Task: estimate the PW6B95-D3(BJ)//ωB97X-D3(BJ) result for the post-reactive complex in the gas-phase reaction of RuHCl(CO)₃ with H₂ to give RuH₂(CO)₃ and HCl (calculated as a singlet) (remark: not checked against measurements).
Answer: relative enthalpy ΔH at 298 K (isolated reactants taken as zero) 41.1 kJ/mol